Computed values

Crystal, Symmetry, Theory, Bulk modulus K [GPa]
C34H20F4O2, P-1, r2SCAN+rVV10, 14
Zr5Ga2Bi, I4/mcm, r²SCAN, 114
NaFeO2, P4_12_12, r2SCAN+U, 72
Sn2S3, P2_1/m, r2SCAN+rVV10, 33
Ba2SrIn, P4/mmm, r²SCAN, 14
Ir2CuB, Cmcm, r²SCAN, 264
ErRuGe, Pnma, r²SCAN, 138
Sc2TaN3, Pnma, r²SCAN, 263
Co5SiB2, I4/mcm, r²SCAN, 246
K2Na3P3O10, C2/c, r²SCAN, 42
MgHfZrAg, P4mm, r²SCAN, 82
La2Ir4AlGe3, P-4m2, r²SCAN, 158